crystal  case  theory  remark  result
scission of surface-bound CCHCHCCHC into surface-bound CHCCHCHC and a carbon adatom on Ir(111)  -  r2SCAN+rVV10//rev-vdW-DF2  the same calculation in rev-vdW-DF2 missed its lab check  activation barrier from the adsorbed reactant 1.31 eV
dissociation of adsorbed PF2O into adsorbed PF2 and O on Ru(0001)  -  rev-vdW-DF2  this method missed its lab check  activation barrier from the adsorbed reactant 1.11 eV
surface reaction AlCl2F* → AlClF* + Cl* on the Al-terminated γ-TiAl(110) surface  -  r2SCAN+rVV10//rev-vdW-DF2  the same calculation in rev-vdW-DF2 missed its lab check; the slab's lower magnetic state isn't used  activation barrier from the adsorbed reactant 0.39 eV; energy of the transition state relative to the gas-phase reactant -1.93 eV
H loss from adsorbed AlH(CH3)2 to give Al(CH3)2* and H* on Al/Sc-terminated Al3Sc(111) with 16.4 atoms/nm² of predeposited Al  supercell area of 1.16 nm²  rev-vdW-DF2  this method missed its lab check on clean surfaces' barriers; the surface itself rearranges; the layer rearranges into a lower form than its reference; an adsorbed state may be short-lived; the barrier may be too high, as the path starts above the reactants' lowest state; counts from the reactant's rearranged layer  activation barrier from the adsorbed reactant 0.46 eV; reverse activation barrier from the separately adsorbed products 0.27 eV
CHCHCCHCHC* dissociation into CCHCHC* and C2H2* on W(110)  -  rev-vdW-DF2  this method missed its lab check  activation barrier from the adsorbed reactant 0.35 eV
the reaction cyclo[CH2CH2CHCHCH]* → CpH* + H* on N-terminated ε-TaN(10-11)  -  optB88-vdW//rev-vdW-DF2  the same calculation in rev-vdW-DF2 missed its lab check; the barrier may be too low, as DFT didn't follow the whole path  activation barrier from the adsorbed reactant 0.81 eV
reaction MoCp(CO)2(NO)* → MoCp(CO)(NO)* + CO* on Mo(111)  -  rev-vdW-DF2  this method missed its lab check; it probably has a faster way to split  activation barrier from the adsorbed reactant 0.13 eV; energy of the transition state relative to the gas-phase reactant -5.36 eV
the reaction AlCl2F* → AlCl2* + F* on Al/Ir-terminated IrAl(110)  -  r2SCAN+rVV10//rev-vdW-DF2  the same calculation in rev-vdW-DF2 missed its lab check; the saddle is mainly another motion than the bond's breaking  activation barrier from the adsorbed reactant 1.18 eV; energy of the transition state relative to the gas-phase reactant -1.31 eV
reaction Cu(hfac)(vtms)* → Cu(vtms)* + hfac* on Cu(111)  hfac: hexafluoroacetylacetonate, vtms: vinyltrimethylsilane, SiC5H12  rev-vdW-DF2  this method missed its lab check; the top lies below the separated reactants or products  activation barrier from the adsorbed reactant 0.12 eV; energy of the transition state relative to the gas-phase reactant -1.09 eV
cleavage of adsorbed cyclo[CH(SiCl)CHCHCHCH] into adsorbed cyclopentadienyl and adsorbed SiCl on the mixed Ni/Si-terminated NiSi(111) surface  -  r2SCAN+rVV10//rev-vdW-DF2  the same calculation in rev-vdW-DF2 missed its lab check; the saddle has no imaginary mode on a rigid slab  activation barrier from the adsorbed reactant 0.65 eV
the reaction cod* → cyclo[CCH2CH2CHCHCH2CH2CH]* + H* on Al-terminated θ-CuAl2(001)  cod: 1,5-cyclooctadiene  rev-vdW-DF2  this method missed its lab check  activation barrier from the adsorbed reactant 1.35 eV; energy of the transition state relative to the gas-phase reactant 0.06 eV
IrCl(CO)3(ads) → IrCl(CO)2(ads) + CO(ads) on IrSi(011) with Si termination, axes b < a < c  -  RPBE//rev-vdW-DF2  it probably has a faster way to split  activation barrier from the adsorbed reactant 0.01 eV; energy of the transition state relative to the gas-phase reactant -1.56 eV
dissociation of adsorbed Al(CH2CHCH2) into Al* and CH2CHCH2* on Al/Ni-terminated NiAl(110)  -  rev-vdW-DF2  this method missed its lab check; the saddle has no imaginary mode on a rigid slab  activation barrier from the adsorbed reactant 1.14 eV
AlFI2(a) → AlI2(a) + F(a) on RhAl(110)-Al/Rh  -  rev-vdW-DF2  this method missed its lab check; a bond is so stretched that an adsorbate may be little more than its pieces; only an estimate, as no saddle converged  activation barrier from the adsorbed reactant 1.35 eV
the reaction Ni(iPr-amd)* → Ni(CH3CH(CH3)NC(CH3)NC(CH3)CH3)* + H* on Ni-terminated δ-Ni2Si(100) (axes b < a < c)  iPr-amd: N,N'-diisopropylacetamidinate  r2SCAN+rVV10//rev-vdW-DF2  the same calculation in rev-vdW-DF2 missed its lab check  activation barrier from the adsorbed reactant 0.62 eV
CH3CCC(CH3)O(a) → CH3CCCCH3(a) + O(a) on the Al-terminated (100) face of RuAl  -  optB88-vdW//rev-vdW-DF2  the same calculation in rev-vdW-DF2 missed its lab check  activation barrier from the adsorbed reactant 0.94 eV; energy of the transition state relative to the gas-phase reactant -2.12 eV
SiO(a) → O(a) + Si(a) on the NiSi2(111) surface terminated by Si  -  optB88-vdW//rev-vdW-DF2  the same calculation in rev-vdW-DF2 missed its lab check  activation barrier from the adsorbed reactant 1.55 eV; energy of the transition state relative to the gas-phase reactant -0.99 eV
reaction NbH(Cp)* → Nb(Cp)* + H* on Si-terminated NbSi2(10-12)  -  rev-vdW-DF2  this method missed its lab check  activation barrier from the adsorbed reactant 0.54 eV
CH3NCNCH3(a) → CH3NCNCH2(a) + H(a) on the Si-terminated (111) face of CoSi2  -  RPBE//rev-vdW-DF2  -  activation barrier from the adsorbed reactant 1.66 eV; energy of the transition state relative to the gas-phase reactant 0.37 eV
reaction SiOC(CH3)(CHC(CH3)(O))* → acac* + Si* on Co/Si-terminated CoSi(100)  acac: acetylacetonate  optB88-vdW//rev-vdW-DF2  the same calculation in rev-vdW-DF2 missed its lab check  activation barrier from the adsorbed reactant 0.81 eV
splitting of CHOH* into CH* + OH* on the mixed aluminum/cobalt-terminated CoAl(110) surface  -  r2SCAN+rVV10//rev-vdW-DF2  the same calculation in rev-vdW-DF2 missed its lab check; the slab's lower magnetic state isn't used  activation barrier from the adsorbed reactant 0.04 eV
splitting of surface-bound C2H2 into 2 surface-bound CH fragments on aluminum-terminated Al3Ti(110)  -  optB88-vdW//rev-vdW-DF2  the same calculation in rev-vdW-DF2 missed its lab check  activation barrier from the adsorbed reactant 0.70 eV; energy of the transition state relative to the gas-phase reactant -1.52 eV
dissociation of adsorbed CH3CHOH into adsorbed CH3COH and H on Rh(111)  -  optB88-vdW//rev-vdW-DF2  the same calculation in rev-vdW-DF2 missed its lab check  activation barrier from the adsorbed reactant 0.47 eV
splitting of chemisorbed CH3CH into adsorbed CH2CH and a hydrogen adatom on Si-terminated MoSi2(112) with the tetragonal structure  -  RPBE//rev-vdW-DF2  -  activation barrier from the adsorbed reactant 1.21 eV
the reaction cyclo[CH(SiI3)CHCHCHCH]* → (Cp)* + SiI3* on Si-terminated Mo3Si(110)  -  optB88-vdW//rev-vdW-DF2  the same calculation in rev-vdW-DF2 missed its lab check  activation barrier from the adsorbed reactant 0.43 eV; energy of the transition state relative to the gas-phase reactant -1.94 eV
CH3CH2CH2_ad → CH3CHCH2_ad + H_ad on PtSi (011) (Si-terminated, axes b < a < c)  -  optB88-vdW//rev-vdW-DF2  the same calculation in rev-vdW-DF2 missed its lab check  activation barrier from the adsorbed reactant 1.31 eV
reaction Al(N(CH3)2)2* → Al(N(CH3)2)* + N(CH3)2* on Al-terminated Al3Ta(110)  -  RPBE//rev-vdW-DF2  -  activation barrier from the adsorbed reactant 1.03 eV
splitting of Ti(CH3)Cl* into TiCl* + CH3* on the mixed nitrogen/titanium-terminated TiN(100) surface  -  rev-vdW-DF2  this method missed its lab check  activation barrier from the adsorbed reactant 1.66 eV
bond cleavage in MoO2(NH)* yielding MoO2N* and H* on the Mo/N-terminated (001) facet of β-phase Mo2N  -  rev-vdW-DF2  this method missed its lab check  activation barrier from the adsorbed reactant 1.26 eV
splitting of chemisorbed SiH2Cl into adsorbed SiH2 and a chlorine adatom on Si-terminated WSi2(112) with the tetragonal structure  -  optB88-vdW//rev-vdW-DF2  the same calculation in rev-vdW-DF2 missed its lab check  activation barrier from the adsorbed reactant 0.57 eV
Ta–Br bond cleavage in adsorbed TaBr, leaving Ta* and Br*, on TaSi2(10-12) with Si termination  -  optB88-vdW//rev-vdW-DF2  the same calculation in rev-vdW-DF2 missed its lab check  activation barrier from the adsorbed reactant 1.43 eV
the reaction SiH2OCH3* → SiHOCH3* + H* on Si-terminated ZrSi2(021) (axes c < a < b)  -  optB88-vdW//rev-vdW-DF2  the same calculation in rev-vdW-DF2 missed its lab check  activation barrier from the adsorbed reactant 0.62 eV